Computed values

BO on Ni/Si-terminated NiSi(111) by rev-vdW-DF2 -> shortest bond from adsorbate B to surface Si 2.12 Å, shortest bond from adsorbate B to surface Ni 2.23 Å, shortest bond from adsorbate O to surface Si 1.71 Å, B-O bond length within the adsorbate 1.42 Å
amorphous oxide of In and Zn in the atomic ratio 1:5, In atom (bonded to 5 O; 2.70 Å from the defect) at interstitial H (charge -1; as a hydroxyl; nearest metals Zn at 2.4 Å, Zn at 2.5 Å, Zn at 2.5 Å, Zn at 2.6 Å and Zn at 2.7 Å) by DFT (r2SCAN) (remark: not checked against measurements; a learned potential made the glass; metals trap two of the electrons, and in HSE06 such forms are almost never as stable as charge +1; includes a lasting rearrangement of the glass; without the cell's charged background, about 0.2 eV higher per unit of positive charge; with the core hole its sign may differ) -> initial-state In 1s binding-energy shift (relative to its element's mean in the defect-free film) 0.05 eV, initial-state In 1s binding-energy shift (relative to the same atom without the defect) -0.08 eV
amorphous sp²-BN, one Ar atom, lowest-energy solute site in one amorphous cell, centred 2.85 Å from the nearest atom of the solute-free host, minimum solute–host separation r(Ar–B) = 3.09 Å by r2SCAN+rVV10 (remark: not checked against measurements; the glass is a bond-switching model; bonds of the glass change; counted from a lower form of the glass) -> solution energy (from the free gas, negative if bound) -0.23 eV, zero-point correction to the solution energy 0.02 eV
amorphous SiO2 with a surface OH density of 4.1 nm⁻², reaction O-H* + SiH2Me2 → O-SiHMe2* + H2 (first ligand exchange), 1.45 nm² surface cell by transition-state theory on r2SCAN+rVV10 (remark: this method missed its lab check on barriers; one patch of a glass that a learned potential made) -> log10 of the rate constant of crossing the barrier in s⁻¹ (from the adsorbed state, 300 °C) -0.2, log10 of the rate constant of crossing the barrier in s⁻¹ (from the adsorbed state, 400 °C) 1.6
am-Ga2O3, O atom (neighbours Ga at 1.86 Å (which has 4 O), Ga at 1.93 Å (3 O), Ga at 1.96 Å (6 O); 3.17 Å from the defect) at interstitial H (charge 0; as a hydroxyl; nearest metals Ga at 2.4 Å, Ga at 2.6 Å, Ga at 2.6 Å, Ga at 3.2 Å and Ga at 3.2 Å) by HSE06 on r2SCAN geometries (remark: not checked against measurements; a learned potential made the glass; this form is never the stable one in HSE06) -> isotropic ¹⁷O hyperfine coupling -132 MHz, principal ¹⁷O hyperfine value (smallest in size) -120 MHz, principal ¹⁷O hyperfine value (middle in size) -121 MHz, principal ¹⁷O hyperfine value (largest in size) -155 MHz
substrate-free HfO2 film 6 cation layers thick, cut parallel to the (101) plane of the tetragonal P42/nmc crystal, indexed on a 3.6 × 3.6 × 5.2 Å cell, bare, doped with 1 La for Hf and 1 interstitial H per 45 Å² cell, dopants in the middle layers by one-shot HSE06 on r2SCAN+rVV10 orbitals and geometries (remark: not checked against measurements; the doped film is only metastable; the k-mesh can miss a band edge) -> ionisation energy (face with the higher vacuum level) 7.89 eV, ionisation energy (face with the lower vacuum level) 7.68 eV, electron affinity (face with the higher vacuum level) 2.13 eV, electron affinity (face with the lower vacuum level) 1.91 eV, calculated band gap (counting any surface states) 5.76 eV
decomposition of surface-bound CHCHO to surface-bound C2H2 and oxygen adatom on Ir(111) by harmonic transition-state theory on RPBE//rev-vdW-DF2 -> log10 of the forward rate constant in s⁻¹ (200 °C) -2.6, log10 of the forward rate constant in s⁻¹ (300 °C) 0.1, log10 of the forward rate constant in s⁻¹ (400 °C) 2.0, log10 of the backward rate constant in s⁻¹ (300 °C, per site at unit coverages) 0.4
clean Si0.75Ge0.25(001)-(2×1) surface, pseudomorphically strained to Si (−1.0% strain), reaction GeH4(g) → GeH3* + H* (dissociative adsorption) at the two atoms of one dimer (bare Ge and bare Ge), surface cell area 2.36 nm² by transition-state theory on RPBE//r2SCAN+rVV10 (remark: r2SCAN+rVV10 missed its lab check on barriers; one random arrangement of the alloy) -> log10 of the rate of crossing the barrier in s⁻¹ (from the gas at 1 Torr, per free site, 400 °C) -2.8, log10 of the rate of crossing the barrier in s⁻¹ (from the gas at 1 Torr, per free site, 600 °C) -1.4, log10 of the rate of crossing the barrier in s⁻¹ (from the gas at 1 Torr, per free site, 800 °C) -0.5, log10 of the rate of crossing the barrier in s⁻¹ (from the gas at 1 Torr, per free site, 1000 °C) 0.2
Mo [Im-3m], ruthenium impurity atom on the (110) facet, Ru atom adsorbed at the step, Ru–Ru spacing 8.1 Å along it, steps running along [1-11] between 11.5 Å terraces on non-reconstructed vicinal (5 4 -1) by RPBE on rescaled PBEsol geometries -> magnetic moment of Ru 0.0 μB
V3B4 [Immm], r2SCAN-optimized geometry with lattice parameters a < b < c by LAK -> ballistic conductance per area (across the (111) plane) 0.800 ×10¹⁵ S/m²
(110) surface of ZnF2 with one extra ZnF2 unit, reaction ZnCl2* → ZnCl2(g) at the added Zn atom (originally bonded to 5 F), surface unit cell of 1.65 nm² by RPBE//r2SCAN+rVV10 (remark: not checked against measurements) -> desorption energy of the etch product 0.06 eV
gas-phase oxidative addition of HCl to Co(CO)2(NO) to form CoHCl(CO)2(NO) by transition-state theory with Eckart tunneling on r2SCAN-D4//ωB97X-D3(BJ) (remark: the same calculation in ωB97M-V missed its lab check on rates; spin-contaminated; may be far slower at low pressure) -> log10 of the rate constant in cm³ molecule⁻¹ s⁻¹ (100 °C, high-pressure limit) -11.1, log10 of the rate constant in cm³ molecule⁻¹ s⁻¹ (200 °C, high-pressure limit) -11.5, log10 of the rate constant in cm³ molecule⁻¹ s⁻¹ (300 °C, high-pressure limit) -11.8, log10 of the rate constant in cm³ molecule⁻¹ s⁻¹ (400 °C, high-pressure limit) -11.9
gaseous MoCp(OMe)2⁻, triplet, anion of: (cyclopentadienyl)dimethoxomolybdenum by ωB97M-V//ωB97X-D3(BJ) -> electronic energy of the singlet relative to the triplet 0.15 eV
InGaZnO4 [P2/m], aluminum–oxygen defect pair (Al_{Zn}–O_{i}), Ga and Zn ordered in rows, charge 0, spin 1/2, about C1 symmetry, nucleus: Zn with 5 O at 2.00 to 2.22 Å, 2.38 Å from the atom with the most spin by hybrid DFT (HSE06) (remark: this charge is never the stable one) -> quadrupole coupling eQVzz/h of ⁶⁷Zn -9.56 MHz, field-gradient asymmetry η 0.80, net spin on the atom (in its Voronoi cell) 0.011 electrons, net s spin on the atom (in its PAW sphere) -0.002 electrons, net d spin on the atom (in its PAW sphere) 0.010 electrons
clean (110) surface of RuAl, surface Al atom (bonded to 6 Ru and 3 Al, and to Cl of the adsorbate; level with the adsorbate-free surface's top heavy atom) beside reacted ClF3 (split into Cl (on Al and Ru), F (on Al and Ru) and 2 × F (on Al)), coverage = 1.00/nm2 by r2SCAN+rVV10 (remark: other products may be lower) -> shortest bond length Al-Ru 2.52 Å, longest bond length Al-Ru 2.72 Å, shortest bond length Al-Al 2.83 Å, longest bond length Al-Al 3.00 Å, bond length Al-Cl (to the adsorbate) 2.33 Å
(111)-cut slab of r-phase (R3) HfO2 with 5 cationic layers and vacuum on both sides, indexed on a 5.1 × 5.1 × 5.1 Å cell, with 4 H2O taken up on each face per 44 Å² cell, faces named by its polarization as cut by r2SCAN+rVV10 (remark: not checked against measurements; the film left that phase as it relaxed, and what it became depends on the search) -> excess energy per surface area (mean of both faces, relative to the crystal and free H2O at 0 K) -0.563 J/m², energy relative to the bulk monoclinic (P21/c) phase and free H2O at 0 K 34.4 meV per cation
amorphous Al2O3 with an amorphous HfO2 overlayer, O atom (bonded to 3 Hf at 2.05 to 2.14 Å; 3.8 Å from the defect's centre; 4.1 Å into the amorphous HfO2 from the interface) at interstitial H (charge -1; 4.2 Å into the amorphous HfO2 from the interface) in a stack by PBEsol ΔSCF on HSE06 geometries (remark: atoms' shifts narrowly missed their lab check; one small model of the interface; includes a wider rearrangement of the stack) -> core-level O 1s binding-energy shift (relative to the same atom without the defect) -0.01 eV, initial-state part of the O 1s shift (relative to the same atom without the defect) -0.03 eV, final-state (screening) part of the O 1s shift (relative to the same atom without the defect) 0.02 eV
Rh(211) with adsorbed POF3 by optB88-vdW//rev-vdW-DF2 (remark: the same calculation in rev-vdW-DF2 missed its lab check; some starts fell apart, so it may be short-lived) -> adsorption energy (negative if bound) -0.89 eV, formation energy (against H2O(g), PH3(g), HF(g) and H2(g)) -2.81 eV
pristine (0001) facet of α-phase Al2O3, F atom (in C2H6FSi; bonded to Si, and to Al of the surface) of reacted SiMe3F (split into C2H6FSi (on Al and O) and CH3 (on Al)), coverage = 0.73/nm2 by HSE06 ΔSCF on r2SCAN+rVV10 geometries (remark: its lab check passed, but had no case like this; other products may be lower) -> core-level F 1s binding energy (from the vacuum level of the adsorbate-free surface, calibrated to one measured line) 692.67 eV
(31-42) twin in hexagonal close-packed osmium by DFT (r2SCAN) (remark: not checked against measurements) -> work of separation to the crystal's plain, relaxed faces 5.64 J/m², work of cleaving the perfect crystal on the boundary's planes 8.23 J/m²
amorphous In-Ga-Zn oxide (In:Ga:Zn = 5:1:6), O atom (bonded to 1 Ga and 3 Zn; 3.88 Å from the defect) at an O vacancy holding one H (charge +1; as H on metal; the missing O was bonded to 1 In, 1 Ga and 2 Zn; nearest metals Ga at 1.8 Å, Zn at 2.0 Å, In at 2.1 Å, Zn at 2.7 Å and Zn at 3.0 Å) by DFT (r2SCAN) (remark: not checked against measurements; a learned potential made the glass; without the cell's charged background, about 0.2 eV higher per unit of positive charge; with the core hole its sign may differ) -> initial-state O 1s binding-energy shift (relative to its element's mean in the defect-free film) 0.37 eV, initial-state O 1s binding-energy shift (relative to the same atom without the defect) 0.09 eV
gaseous SiOBr⁺, singlet, cation of: bromooxosilicon by ωB97X-D3(BJ) -> harmonic wavenumber (mode 1 of 4 in ascending order) 199 cm-1, harmonic wavenumber (mode 2 of 4 in ascending order) 200 cm-1, harmonic wavenumber (mode 3 of 4 in ascending order) 470 cm-1, harmonic wavenumber (mode 4 of 4 in ascending order) 1369 cm-1
1,3-dimethylimidazol-2-ylidene adsorbed on β-Si3N4(0001) with 6.0 NH2 and 6.0 NH per nm², coverage 0.67 per nm², intact by HSE06-D3//r2SCAN+rVV10 (remark: not checked against measurements) -> adsorption energy (negative if bound) -0.63 eV
vacuum-separated ZrO2 (001) slab containing 12 cation planes and constructed from the non-centrosymmetric orthorhombic structure (space group Pca2_1), spontaneous polarization along c, positive termination takes up 1 OH⁻ and negative termination 1 H⁺, both per 27 Å² by r2SCAN+rVV10 (remark: not checked against measurements) -> surface stress along the cell's 5.06 Å edge (positive if tensile) 2.37 N/m, surface stress perpendicular to the cell's 5.06 Å edge (positive if tensile) -0.06 N/m, magnitude of the shear surface stress along the cell's 5.06 Å edge 2.35 N/m